First-principles data

formula & system & functional & remark & zero-point vibrational contribution to the activation energy out of the adsorbed precursor state [eV] & zero-point vibrational contribution to the energy of the activated complex, relative to the separated reactants [eV] \\
\hline
H-terminated Si(001)-(2×1) with one subsurface Ge atom directly below the reaction site & reaction Ge2H6(g) + H* → GeH3* + GeH4(g) (exchange with a surface group; the molecule's Ge atom gives one of its own H atoms to the leaving group, and takes the surface's) at a surface Si atom, 2.36 nm² slab cell & r²SCAN+rVV10 & the saddle covers only part of the step & -0.10 & -0.07 \\